Calculated properties

[Boltzmann equation in r²SCAN+rVV10] W2SiSe2S4 [P-3m1], temperature: 300: r2SCAN orientation-averaged lattice thermal conductivity κ_lat at T = 300 K (dispersion included for layered and chain crystals) = 44.8 W/mK, r2SCAN BTE phonon thermal conductivity κph in the direction of poorest heat conduction at 300 K = 0.86 W/mK, max-to-min anisotropy ratio of the phonon thermal conductivity at 300 K from r²SCAN BTE calculations = 77.74, mean relative spectral width of the phonon modes at 300 K from Boltzmann transport theory at the r²SCAN level = 0.40 %, wave-like tunneling fraction of the lattice thermal conductivity at 300 K from the Boltzmann transport equation with r2SCAN = 0.00 %
[DFT-HSE06] zinc-blende SnSi: net spin moment = 0.00 μ_B/atom
[the RPA on formation and cohesion (on r²SCAN's orbitals)] dinickel boride [I4/mcm]: random-phase-approximation (RPA) formation energy = -0.22 eV per atom, RPA atomization energy per atom = 4.92 eV per atom [experiment: formation enthalpy -63.8 kJ/mol (tetragonal, 298 K)]
[r²SCAN+rVV10] Mo3HgSe6 [P-6m2]: V/N = 21.4 A^3/atom
[r²SCAN+rVV10] SnHgCu2Te4 [I-4]: V/N = 29.7 A^3/atom
[r²SCAN, for the best-conducting or the mean polarisation] Sn2WSe2 [P63/mmc] (remark: above a zero of ε1 at 0.73 eV that is too damped to count): lowest plasmon energy (best-conducting or mean polarization) = 18.27 eV
[Boltzmann equation in r²SCAN] Pt3CaO6 [Immm]: wave-like tunneling fraction of the lattice thermal conductivity at 300 K from the Boltzmann transport equation with r2SCAN = 2.93 %, max-to-min anisotropy ratio of the phonon thermal conductivity at 300 K from r²SCAN BTE calculations = 1.28, r2SCAN BTE phonon thermal conductivity κph in the direction of poorest heat conduction at 300 K = 9.94 W/mK, mean relative spectral width of the phonon modes at 300 K from Boltzmann transport theory at the r²SCAN level = 2.08 %, average lattice thermal conductivity at 300 K from the Boltzmann transport equation with r2SCAN = 11.36 W/mK
[DFT-r2SCAN] ditantalum nitride [Pnnm]: elastic shear modulus = 144 GPa, E-modulus = 372 GPa [experiment: Ta2N (P63/mmc): Young's modulus 350 GPa (as-sputtered, less dense than annealed film, on sapphire, nanoindentation)]
[DFT-r2SCAN] CuHo2Ge3 [P3m1]: bulk modulus K = 88 GPa
[r²SCAN+U] VLi2O3 [C2/c]: ΔHf = -2.48 eV per atom
[r²SCAN+rVV10] Bi3RhMn [Cmmm]: V/N = 25.1 A^3/atom
[DFT-r2SCAN] Bi7Rh2Hf18 [P-62m]: net spin moment = 0.00 μ_B/atom